First-principles data

La2NiSn (Pnma) / r²SCAN / density of states at the Fermi level: 0.48 per eV per atom